Calculated properties

Within r2SCAN, hexagonal Cr3GeC2 [P63/mmc] is found to have a slope of ln(magnetic moment) vs. ln(volume) of 1.45 and a bulk modulus of 148 GPa. Within r2SCAN, hexagonal TiMnGa [P63/mmc] is found to have a slope of ln(magnetic moment) vs. ln(volume) of 1.02 and a bulk modulus of 106 GPa. tetragonal LaMnCoP2 [I-4m2] was studied in r2SCAN, where its slope of ln(magnetic moment) vs. ln(volume) equals 1.92 and its bulk modulus equals 88.0 GPa. Within r2SCAN, trigonal Nb3WMn8 [P3m1] is found to have a slope of ln(magnetic moment) vs. ln(volume) of 1.68 and a bulk modulus of 119 GPa. Within r2SCAN, orthorhombic V2FeSi [Ama2] is found to have a slope of ln(magnetic moment) vs. ln(volume) of 4.24 and a bulk modulus of 177 GPa. monoclinic LiAg3Ru2O6 [C2/m] was studied in r2SCAN, where its slope of ln(magnetic moment) vs. ln(volume) equals 0.09 and its bulk modulus equals 113 GPa. Within r2SCAN, rhombohedral Nb3Ru4In [R-3m] is found to have a slope of ln(magnetic moment) vs. ln(volume) of 10.5 and a bulk modulus of 213 GPa. Within r2SCAN, tetragonal Ti2CrPd [P4/mmm] is found to have a slope of ln(magnetic moment) vs. ln(volume) of 5.95 and a bulk modulus of 149 GPa.